Computed values

ωB97M-V//ωB97X-D3(BJ) predicts that gaseous BCl(OH2) (name: aquachloroboron) has an energy of the relaxed cation relative to the cation at the neutral geometry of -3.22 eV.
ωB97M-V//ωB97X-D3(BJ) predicts that gaseous Ru(PF3)2 (name: bis(trifluorophosphine)ruthenium) (remark: a ground state's spin is unsure) has an energy of the relaxed cation relative to the cation at the neutral geometry of -0.63 eV and a ΔE_relax (anion, neutral geometry → anion geometry) of -0.48 eV.
ωB97M-V//ωB97X-D3(BJ) predicts that gaseous WPhCl5 (name: pentachloro(phenyl)tungsten) has an energy of the relaxed cation relative to the cation at the neutral geometry of -0.43 eV and a ΔE_relax (anion, neutral geometry → anion geometry) of -0.23 eV.
ωB97M-V//ωB97X-D3(BJ) predicts that gaseous CdH (name: cadmium monohydride) has an energy of the relaxed cation relative to the cation at the neutral geometry of -0.06 eV and a ΔE_relax (anion, neutral geometry → anion geometry) of -0.09 eV.
ωB97M-V//ωB97X-D3(BJ) predicts that gaseous Sb(NMe2)2 (name: bis(dimethylamido)antimony) has an energy of the relaxed cation relative to the cation at the neutral geometry of -0.45 eV and a ΔE_relax (anion, neutral geometry → anion geometry) of -0.45 eV.
ωB97M-V//ωB97X-D3(BJ) predicts that gaseous AlMe2(tBu) (name: (tert-butyl)dimethylaluminium) has an energy of the relaxed cation relative to the cation at the neutral geometry of -0.87 eV.
ωB97M-V//ωB97X-D3(BJ) predicts that gaseous EtNH2 (name: ethylamine) has an energy of the relaxed cation relative to the cation at the neutral geometry of -0.69 eV.
ωB97M-V//ωB97X-D3(BJ) gives gaseous BF2Cl (name: chlorodifluoroborane) an energy of the relaxed cation relative to the cation at the neutral geometry of -0.40 eV.